K3NaTh2O6 (space group C2/c), N on O's site, site 8f at 0.15 0.27 0.65 by DD-RSH-CAM => transition level ε(+/0) measured from the VBM 2.70 eV, transition level ε(+/0) measured down from the CBM 4.35 eV, transition level ε(0/−) measured from the VBM 4.03 eV, transition level ε(0/−) measured down from the CBM 3.02 eV
bixbyite In2O3 (space group Ia-3), Ga on In's site next to Zn on In's site by hybrid DFT (HSE06) => transition level ε(0/−) measured from the VBM 1.01 eV, transition level ε(0/−) measured down from the CBM 1.60 eV
PtIn6Ge2O9 (space group Fm-3m), O vacancy, site 4b at 0.5 0.5 0.5 by hybrid DFT (HSE06) (remark: further charges may be stable) => transition level ε(2+/+) measured from the VBM 1.66 eV, transition level ε(2+/+) measured down from the CBM 0.88 eV, transition level ε(+/0) measured from the VBM 1.99 eV, transition level ε(+/0) measured down from the CBM 0.55 eV
cubic diamond (C), S-C pair (S$_{C}$–C$_{i}$) by DFT (r2SCAN) (remark: the host may rearrange around S_C–C_i(0)) => transition level ε(+/0) measured from the VBM 0.43 eV
4H-SiC, substitutional Ca impurity at the C site (CaC), Wyck. 2b, frac. coords. 1/3 2/3 0.44 by hybrid DFT (HSE06) => transition level ε(4+/3+) measured from the VBM 0.45 eV, transition level ε(4+/3+) measured down from the CBM 2.69 eV, transition level ε(3+/2+) measured from the VBM 1.00 eV, transition level ε(3+/2+) measured down from the CBM 2.14 eV, transition level ε(0/2−) measured from the VBM 2.79 eV, transition level ε(0/2−) measured down from the CBM 0.35 eV
Al$_{3}$CuAs$_{2}$Se$_{2}$ (space group P$\bar{4}$m2, No. 115), substitutional Fe impurity at the Cu site (FeCu) by r2SCAN with HSE06 band edges => transition level ε(+/0) measured from the VBM 1.26 eV, transition level ε(+/0) measured down from the CBM 0.77 eV
B1 BaO, substitutional La impurity at the Ba site (LaBa) by hybrid DFT (HSE06) => transition level ε(+/0) measured from the VBM 3.32 eV, transition level ε(+/0) measured down from the CBM 0.00 eV
Mg2VN3 (space group Cmc21), Ni on Mg's site by r2SCAN with HSE06 band edges (remark: further charges may be stable) => transition level ε(2+/+) measured from the VBM 0.13 eV, transition level ε(2+/+) measured down from the CBM 2.92 eV, transition level ε(+/0) measured from the VBM 1.12 eV, transition level ε(+/0) measured down from the CBM 1.94 eV, transition level ε(0/−) measured from the VBM 2.49 eV, transition level ε(0/−) measured down from the CBM 0.56 eV
CdHgMg$_{2}$Se$_{4}$ (space group I$\bar{4}$2m, No. 121), Se-site vacancy (VSe) by r2SCAN+rVV10 with HSE06 band edges (remark: further charges may be stable) => transition level ε(2+/0) measured from the VBM 0.91 eV, transition level ε(2+/0) measured down from the CBM 1.07 eV
rutile GeO$_{2}$ (space group P4$_{2}$/mnm, No. 136), vacancy-H pair (V$_{Ge}$–H$_{i}$) by hybrid DFT (HSE06) (remark: the host may rearrange around v_Ge–H_i(+1); the host may rearrange around v_Ge–H_i(0); v_Ge–H_i can rearrange into a lower defect) => transition level ε(+/0) measured from the VBM 1.08 eV, transition level ε(+/0) measured down from the CBM 2.66 eV
InGaZnO4 (space group P2/m), Hf on In's site next to a vacancy of Ga, an ordered alloy by hybrid DFT (HSE06) (remark: the host may rearrange around Hf_In–v_Ga(+1); Hf_In–v_Ga can rearrange into a lower defect) => transition level ε(+/−) measured from the VBM 1.30 eV, transition level ε(+/−) measured down from the CBM 1.69 eV
Ga$_{2}$BaAs$_{2}$ (space group P2$_{1}$/c, No. 14), substitutional S impurity at the As site (SAs), on the 4e position, fractional coordinates 0.29, 0.11, 0.97 by hybrid DFT (HSE06) (remark: further charges may be stable) => transition level ε(+/−) measured from the VBM 1.33 eV, transition level ε(+/−) measured down from the CBM 0.40 eV